First-principles data

Task: estimate the AM05 result for Ni$_{2}$AuAg in No. 225 (lattice fixed to that of Ni$_{2}$AuSn).
Answer: mean density of states in a window of roughly ±0.2 eV centred on E$_{F}$ 1.520 states/eV per atom, mean Fermi velocity ⟨v$_{F}$⟩ 1.745 10⁵ m/s, DOS spin polarization near E$_{F}$ -51.74 % and highest spin moment of any atom 0.232 μB

Task: estimate the PET-OMat-S (machine-learned potential) result for InGaSc$_{4}$N$_{6}$ in No. 8.
Answer: bulk elastic modulus 137 GPa

Task: estimate the PBEsol+DMFT result for TiWS$_{2}$Se$_{2}$ in No. 8.
Answer: calculated electronic band gap 0.0 eV

Task: estimate the SOGGA result for Sc$_{6}$TeS$_{12}$ in No. 148.
Answer: calculated electronic band gap 0.0 eV

Q: What does PBEsol+DMFT give for Y$_{2}$Rh$_{2}$In in No. 71?
A: The largest screened d-shell local moment in the paramagnetic phase is 0.023 μB, the largest instantaneous d-shell moment m$_{inst}$ is 1.179 μB and the quasiparticle mass enhancement is 1.045.

Task: estimate the GW (G0W0 from r2SCAN) result for Na$_{2}$Mg$_{2}$PSb in No. 99.
Answer: calculated electronic band gap 1.9 eV

Q: What does SCAN+rVV10 give for Ga$_{3}$AlN$_{2}$As$_{2}$ in No. 8?
A: The mean density of states in a window of roughly ±0.2 eV centred on E$_{F}$ is 0.044 states/eV per atom.

Task: estimate the BEEF-vdW result for Ti$_{2}$MoPt in No. 225.
Answer: mean density of states in a window of roughly ±0.2 eV centred on E$_{F}$ 0.450 states/eV per atom and mean Fermi velocity ⟨v$_{F}$⟩ 3.203 10⁵ m/s